{"compound": "rhombohedral Pb4STe3", "space_group": "R-3m, No. 166", "system": "R3m order with 12% unlike pairs", "method": "PET-OMat-S (machine-learned potential)", "total energy with respect to the R-3m-ordered phase [meV atom⁻¹]": 0.752}
{"compound": "ZrTi3S8", "space_group": "C2/m", "method": "r2SCAN+SOC", "remark": "doubtful: it includes the strain energy of another functional's geometry", "total energy with respect to the R-3m-ordered phase [meV atom⁻¹]": -0.004}
{"compound": "rhombohedral CdSn3Se4", "space_group": "R-3m, No. 166", "system": "R3m order with 25% unlike pairs", "method": "SOGGA", "remark": "doubtful: it includes the strain energy of another functional's geometry", "total energy with respect to the R-3m-ordered phase [meV atom⁻¹]": 0.229}
{"compound": "tetragonal Y5Ti3N8", "space_group": "I4/mmm, No. 139", "system": "C2/m order with 58% unlike pairs", "method": "TM", "remark": "doubtful: it includes the strain energy of another functional's geometry", "total energy with respect to the R-3m-ordered phase [meV atom⁻¹]": 70.89}
{"compound": "cubic CaGeTe2", "space_group": "Fd-3m, No. 227", "method": "GGA-PBEsol", "total energy with respect to the R-3m-ordered phase [meV atom⁻¹]": 1.069}
{"compound": "rhombohedral LaLuP2", "space_group": "R-3m, No. 166", "system": "P2/m order with 50% unlike pairs", "method": "TM", "remark": "doubtful: it includes the strain energy of another functional's geometry", "total energy with respect to the R-3m-ordered phase [meV atom⁻¹]": -0.020}
{"compound": "monoclinic Ba2Ir3Pt", "space_group": "C2/c, No. 15", "method": "r²SCAN", "remark": "doubtful", "total energy with respect to the R-3m-ordered phase [meV atom⁻¹]": 0.791}
{"compound": "rhombohedral Na2BrI", "space_group": "R-3m, No. 166", "system": "P2/m order with 50% unlike pairs", "method": "RPA@r2SCAN", "total energy with respect to the R-3m-ordered phase [meV atom⁻¹]": -2.146}
{"compound": "InSbTe2", "space_group": "Fd-3m", "method": "GGA-PBEsol", "total energy with respect to the R-3m-ordered phase [meV atom⁻¹]": 0.949}
{"compound": "orthorhombic CaZrN2", "space_group": "Imma, No. 74", "method": "HSE", "remark": "doubtful: it includes the strain energy of another functional's geometry", "total energy with respect to the R-3m-ordered phase [meV atom⁻¹]": 154.5}
{"compound": "orthorhombic Y2BiTe", "space_group": "Imma, No. 74", "method": "WC", "remark": "doubtful: it includes the strain energy of another functional's geometry", "total energy with respect to the R-3m-ordered phase [meV atom⁻¹]": -2.796}
{"compound": "tetragonal Ca2BiI", "space_group": "P4/mmm, No. 123", "system": "P2/m order with 67% unlike pairs", "method": "MACE-MPA-0 (machine-learned potential)", "total energy with respect to the R-3m-ordered phase [meV atom⁻¹]": 65.65}
{"compound": "TiAg", "space_group": "Fd-3m", "method": "RPA@PBEsol", "remark": "doubtful: it includes the strain energy of another functional's geometry", "total energy with respect to the R-3m-ordered phase [meV atom⁻¹]": 91.13}
{"compound": "cubic AgInSe2 (AISe)", "space_group": "Fd-3m, No. 227", "method": "GGA-PBEsol", "total energy with respect to the R-3m-ordered phase [meV atom⁻¹]": 0.190}
{"compound": "monoclinic Hf3ZrS8", "space_group": "P2/m, No. 10", "method": "vdW-DF2", "remark": "doubtful: it includes the strain energy of another functional's geometry", "total energy with respect to the R-3m-ordered phase [meV atom⁻¹]": 0.020}
{"compound": "orthorhombic SnGeSe2", "space_group": "Imma, No. 74", "method": "PET-OMAD-S (machine-learned potential)", "total energy with respect to the R-3m-ordered phase [meV atom⁻¹]": 11.53}